Simulation summary

harmonic transition-state theory on r²SCAN+rVV10//rev-vdW-DF2 gives the reaction of adsorbed cyclo[C(CHCH)CCHCHCHCH] with adsorbed O to adsorbed cyclo[C(CHCH)CCCHCHCH] and OH on Mo(321) (remark: the same calculation in rev-vdW-DF2 missed its lab check on barriers) a log10 of the forward rate coefficient in s⁻¹ per surface site at 200 °C, for unit coverages of the reactants of 1.7, a log10 of the forward rate coefficient in s⁻¹ per surface site at 300 °C, for unit coverages of the reactants of 3.7, a log10 of the forward rate coefficient in s⁻¹ per surface site at 400 °C, for unit coverages of the reactants of 5.1 and a lg(k_rev/s⁻¹) at 300 °C, site-normalised, unit coverages of 1.8.
harmonic transition-state theory on rev-vdW-DF2 predicts that the reaction SiI3OC(CH3)(CHC(CH3)(O))* → SiI2OC(CH3)(CHC(CH3)(O))* + I* on Si-terminated NiSi2(111) (remark: this method missed its lab check on barriers; a lower, chelated state may have been missed) has a base-10 logarithm of the forward reaction rate constant in s⁻¹ at 200 °C of 8.3, a base-10 logarithm of the forward reaction rate constant in s⁻¹ at 300 °C of 9.2 and a base-10 logarithm of the forward reaction rate constant in s⁻¹ at 400 °C of 9.8.
harmonic transition-state theory on r²SCAN+rVV10//rev-vdW-DF2 predicts that the reaction Ti(N(CH3)2)2Cl2* + AlCl2* → Ti(N(CH3)2)2Cl* + AlCl3* on Al-terminated Al3Ti(110) (remark: the same calculation in rev-vdW-DF2 missed its lab check on barriers) has a log10 of the forward rate coefficient in s⁻¹ per surface site at 200 °C, for unit coverages of the reactants of 8.1, a log10 of the forward rate coefficient in s⁻¹ per surface site at 300 °C, for unit coverages of the reactants of 8.9, a log10 of the forward rate coefficient in s⁻¹ per surface site at 400 °C, for unit coverages of the reactants of 9.4 and a lg(k_rev/s⁻¹) at 300 °C, site-normalised, unit coverages of 6.9.
harmonic transition-state theory on RPBE//rev-vdW-DF2 gives the reaction CHCHCHCHCO* → CCHCHCHCO* + H* on Rh(111) a base-10 logarithm of the forward reaction rate constant in s⁻¹ at 200 °C of 8.0, a base-10 logarithm of the forward reaction rate constant in s⁻¹ at 300 °C of 9.0, a base-10 logarithm of the forward reaction rate constant in s⁻¹ at 400 °C of 9.7 and a lg(k_rev/s⁻¹) at 300 °C, site-normalised, unit coverages of 8.6.
harmonic transition-state theory on RPBE//rev-vdW-DF2 predicts that the reaction Ru(cyclo[C(C(CH3)2)CHCHC(CH3)CHCH])(chd)* → Ru(chd)* + cyclo[C(C(CH3)2)CHCHC(CH3)CHCH]* on Ru(0001) (chd: 1,3-cyclohexadiene) (remark: a bond is so stretched that an adsorbate may be little more than its pieces; the path may not begin at the reactant's pose; no saddle was found on the path) has a base-10 logarithm of the forward reaction rate constant in s⁻¹ at 200 °C of 13.0, a base-10 logarithm of the forward reaction rate constant in s⁻¹ at 300 °C of 13.1 and a base-10 logarithm of the forward reaction rate constant in s⁻¹ at 400 °C of 13.1.
harmonic transition-state theory on RPBE//rev-vdW-DF2 predicts that the Langmuir–Hinshelwood step MoF* + H* → Mo* + HF* on Si-terminated Mo5Si3(110) (remark: the saddle is only one stage's, and another may be higher; DFT didn't follow the whole path; the saddle is mainly another motion than the bond's breaking) has a log10 of the forward rate coefficient in s⁻¹ per surface site at 200 °C, for unit coverages of the reactants of -9.6, a log10 of the forward rate coefficient in s⁻¹ per surface site at 300 °C, for unit coverages of the reactants of -5.3, a log10 of the forward rate coefficient in s⁻¹ per surface site at 400 °C, for unit coverages of the reactants of -2.3 and a lg(k_rev/s⁻¹) at 300 °C, site-normalised, unit coverages of 12.9.
harmonic transition-state theory on optB88-vdW//rev-vdW-DF2 predicts that the reaction Mo(N(CH3)2)(NH)* + H* → Mo(NH)* + HN(CH3)2* on Mo/N-terminated β-Mo2N(001) (remark: the same calculation in rev-vdW-DF2 missed its lab check on barriers; the saddle is only one stage's, and another may be higher; a much lower path may exist; DFT didn't follow the whole path) has a log10 of the forward rate coefficient in s⁻¹ per surface site at 200 °C, for unit coverages of the reactants of -8.9, a log10 of the forward rate coefficient in s⁻¹ per surface site at 300 °C, for unit coverages of the reactants of -5.0 and a log10 of the forward rate coefficient in s⁻¹ per surface site at 400 °C, for unit coverages of the reactants of -2.3.
harmonic transition-state theory on rev-vdW-DF2 predicts that the dissociation of adsorbed CH3C(C)CH2 into adsorbed CH2CC and CH3 on the Al-terminated RuAl(100) surface (remark: this method missed its lab check on barriers; a stray imaginary mode, so a lower structure may lie near) has a base-10 logarithm of the forward reaction rate constant in s⁻¹ at 200 °C of -1.1, a base-10 logarithm of the forward reaction rate constant in s⁻¹ at 300 °C of 1.4, a base-10 logarithm of the forward reaction rate constant in s⁻¹ at 400 °C of 3.2 and a lg(k_rev/s⁻¹) at 300 °C, site-normalised, unit coverages of 3.0.
harmonic transition-state theory on optB88-vdW//rev-vdW-DF2 predicts that the reaction Al(C2H5)F* → Al(C2H5)* + F* on Al/Ni-terminated NiAl(110) (remark: the same calculation in rev-vdW-DF2 missed its lab check on barriers) has a base-10 logarithm of the forward reaction rate constant in s⁻¹ at 200 °C of 5.3, a base-10 logarithm of the forward reaction rate constant in s⁻¹ at 300 °C of 6.8, a base-10 logarithm of the forward reaction rate constant in s⁻¹ at 400 °C of 7.9 and a lg(k_rev/s⁻¹) at 300 °C, site-normalised, unit coverages of 13.1.
harmonic transition-state theory on r²SCAN+rVV10//rev-vdW-DF2 gives SiHBr2* → SiBr2* + H* on the Si/Ti-terminated C54-TiSi2(131) surface (lattice parameters a < b < c) (remark: the same calculation in rev-vdW-DF2 missed its lab check on barriers; a reactant or product has no intact minimum) a base-10 logarithm of the forward reaction rate constant in s⁻¹ at 200 °C of 5.2, a base-10 logarithm of the forward reaction rate constant in s⁻¹ at 300 °C of 6.6 and a base-10 logarithm of the forward reaction rate constant in s⁻¹ at 400 °C of 7.6.
harmonic transition-state theory on optB88-vdW//rev-vdW-DF2 gives the splitting of an adsorbed C2H6 molecule into 2 CH3 adspecies on Al/Co-terminated CoAl(110) (remark: the same calculation in rev-vdW-DF2 missed its lab check on barriers; only an estimate, as no saddle converged) a base-10 logarithm of the forward reaction rate constant in s⁻¹ at 200 °C of -13.6, a base-10 logarithm of the forward reaction rate constant in s⁻¹ at 300 °C of -9.3, a base-10 logarithm of the forward reaction rate constant in s⁻¹ at 400 °C of -6.2, a lg(k_rev/s⁻¹) at 300 °C, site-normalised, unit coverages of -8.3 and a log10 γ at 300 °C, γ = reaction probability per gas-surface collision of -20.9.
harmonic transition-state theory on rev-vdW-DF2 gives the reaction Ir(EtCp)(cod)* + O* → Ir(cod)* + cyclo[C(CH2CH3)(O)CHCHCHCH]* on Ir(111) (cod: 1,5-cyclooctadiene) (remark: this method missed its lab check on barriers; DFT didn't follow the whole path) a log10 of the forward rate coefficient in s⁻¹ per surface site at 200 °C, for unit coverages of the reactants of 7.5, a log10 of the forward rate coefficient in s⁻¹ per surface site at 300 °C, for unit coverages of the reactants of 8.3, a log10 of the forward rate coefficient in s⁻¹ per surface site at 400 °C, for unit coverages of the reactants of 8.9 and a lg(k_rev/s⁻¹) at 300 °C, site-normalised, unit coverages of -12.3.
harmonic transition-state theory on optB88-vdW//rev-vdW-DF2 gives Mo(PF3)3* → Mo(PF3)2* + PF3* on Si-terminated tetragonal MoSi2(112) (remark: the same calculation in rev-vdW-DF2 missed its lab check on barriers) a base-10 logarithm of the forward reaction rate constant in s⁻¹ at 200 °C of 5.5, a base-10 logarithm of the forward reaction rate constant in s⁻¹ at 300 °C of 7.0, a base-10 logarithm of the forward reaction rate constant in s⁻¹ at 400 °C of 8.1 and a lg(k_rev/s⁻¹) at 300 °C, site-normalised, unit coverages of 8.6.
harmonic transition-state theory on r²SCAN+rVV10//rev-vdW-DF2 gives cyclo[CCHCHCHCH](ads) → cyclo[CCCHCHCH](ads) + H(ads) on the Al-terminated (001) surface of θ-CuAl2 (remark: the same calculation in rev-vdW-DF2 missed its lab check on barriers; the surface itself rearranges) a base-10 logarithm of the forward reaction rate constant in s⁻¹ at 200 °C of -1.7, a base-10 logarithm of the forward reaction rate constant in s⁻¹ at 300 °C of 0.9, a base-10 logarithm of the forward reaction rate constant in s⁻¹ at 400 °C of 2.8 and a lg(k_rev/s⁻¹) at 300 °C, site-normalised, unit coverages of 4.1.
harmonic transition-state theory on r²SCAN+rVV10//rev-vdW-DF2 gives the reaction Hf(N(CH3)2)2(NH3)* → Hf(N(CH3)2)(NH3)* + N(CH3)2* on Hf/N-terminated HfN(100) (remark: the same calculation in rev-vdW-DF2 missed its lab check on barriers; the program warned about an electronic state) a base-10 logarithm of the forward reaction rate constant in s⁻¹ at 200 °C of -2.4, a base-10 logarithm of the forward reaction rate constant in s⁻¹ at 300 °C of 0.3 and a base-10 logarithm of the forward reaction rate constant in s⁻¹ at 400 °C of 2.2.
harmonic transition-state theory on RPBE//rev-vdW-DF2 gives cleavage of CH3CH* into CH3* and CH* on PtSi(011) terminated by Si (axis convention b < a < c) a base-10 logarithm of the forward reaction rate constant in s⁻¹ at 200 °C of -10.0, a base-10 logarithm of the forward reaction rate constant in s⁻¹ at 300 °C of -6.0 and a base-10 logarithm of the forward reaction rate constant in s⁻¹ at 400 °C of -3.1.
harmonic transition-state theory on RPBE//rev-vdW-DF2 predicts that the reaction WOF4* + AlH2* → WOF3* + AlH2F* on W(110) has a log10 of the forward rate coefficient in s⁻¹ per surface site at 200 °C, for unit coverages of the reactants of 8.0, a log10 of the forward rate coefficient in s⁻¹ per surface site at 300 °C, for unit coverages of the reactants of 8.7, a log10 of the forward rate coefficient in s⁻¹ per surface site at 400 °C, for unit coverages of the reactants of 9.2 and a lg(k_rev/s⁻¹) at 300 °C, site-normalised, unit coverages of -8.3.
harmonic transition-state theory on r²SCAN+rVV10//rev-vdW-DF2 predicts that the elementary step COH* → CO* + H* at the Co/Si-terminated (100) surface of CoSi (remark: the same calculation in rev-vdW-DF2 missed its lab check on barriers; the saddle has no imaginary mode on a rigid slab; the saddle is mainly another motion than the bond's breaking; the slab's lower magnetic state isn't used) has a base-10 logarithm of the forward reaction rate constant in s⁻¹ at 200 °C of 11.2, a base-10 logarithm of the forward reaction rate constant in s⁻¹ at 300 °C of 11.4, a base-10 logarithm of the forward reaction rate constant in s⁻¹ at 400 °C of 11.6 and a lg(k_rev/s⁻¹) at 300 °C, site-normalised, unit coverages of -6.0.
harmonic transition-state theory on rev-vdW-DF2 gives the reaction Ti(N(CH3)2)2(NH3)* → Ti(N(CH3)2)(NH3)* + N(CH3)2* on N/Ti-terminated TiN(100) (remark: this method missed its lab check on barriers; a lower path, on which other bonds change too, may exist) a base-10 logarithm of the forward reaction rate constant in s⁻¹ at 200 °C of -4.6, a base-10 logarithm of the forward reaction rate constant in s⁻¹ at 300 °C of -1.5, a base-10 logarithm of the forward reaction rate constant in s⁻¹ at 400 °C of 0.7 and a lg(k_rev/s⁻¹) at 300 °C, site-normalised, unit coverages of 8.2.
harmonic transition-state theory on rev-vdW-DF2 predicts that the dissociation of adsorbed CH3C(NH)NH2 into adsorbed CH3C(N)NH2 and H on Co(0001) (remark: this method missed its lab check on barriers) has a base-10 logarithm of the forward reaction rate constant in s⁻¹ at 200 °C of 6.6, a base-10 logarithm of the forward reaction rate constant in s⁻¹ at 300 °C of 7.8, a base-10 logarithm of the forward reaction rate constant in s⁻¹ at 400 °C of 8.6, a lg(k_rev/s⁻¹) at 300 °C, site-normalised, unit coverages of 0.0 and a log10 γ at 300 °C, γ = reaction probability per gas-surface collision of 0.0.
harmonic transition-state theory on r²SCAN+rVV10//rev-vdW-DF2 gives the surface reaction AlH(CH3)2(ads) + TaI5(ads) → AlH(CH3)2I(ads) + TaI4(ads) on Al-terminated Al3Ta(110) (remark: the same calculation in rev-vdW-DF2 missed its lab check on barriers; only an estimate, as no saddle converged) a log10 of the forward rate coefficient in s⁻¹ per surface site at 200 °C, for unit coverages of the reactants of 4.6, a log10 of the forward rate coefficient in s⁻¹ per surface site at 300 °C, for unit coverages of the reactants of 6.0, a log10 of the forward rate coefficient in s⁻¹ per surface site at 400 °C, for unit coverages of the reactants of 6.9 and a lg(k_rev/s⁻¹) at 300 °C, site-normalised, unit coverages of -1.5.